DFT-HSE06 predicts that Cd$_{4}$MgSe$_{5}$ (space group I$\bar{4}$, no. 82) has a computed direct band gap of 1.94 eV and a computed fundamental gap including spin–orbit effects of 1.80 eV. DFT-HSE06 predicts that RbKSn2O3 (space group R-3m) has a computed direct band gap of 1.59 eV and a computed fundamental gap including spin–orbit effects of 1.49 eV. HSE06+D3 gives lead-tin yellow type I (space group Pbam, no. 55) a computed direct band gap of 3.17 eV, a computed fundamental gap including spin–orbit effects of 3.06 eV, a crystal density of 8.40 g/cm^3 and an energy above the lowest-energy combination of other phases of -19 meV atom⁻¹. DFT-HSE06 predicts that F$_{4}$InTl (space group P2$_{1}$/m, no. 11) has a computed direct band gap of 4.47 eV and a computed fundamental gap including spin–orbit effects of 4.39 eV. DFT-HSE06 predicts that GeSnTe$_{2}$ (space group Pmc2$_{1}$, no. 26) has a computed direct band gap of 0.84 eV. r2SCAN+U predicts that FeO$_{6}$WY (space group Pna2$_{1}$, no. 33) has a computed direct band gap of 2.72 eV. DFT-HSE06 predicts that Hf3TaNi4AlSn3 (space group P-42m) has a computed direct band gap of 0.64 eV and a computed fundamental gap including spin–orbit effects of 0.59 eV. DFT-r2SCAN predicts that NaSc₂Al₇C₇ (space group P6̄m2) has a computed direct band gap of 1.63 eV.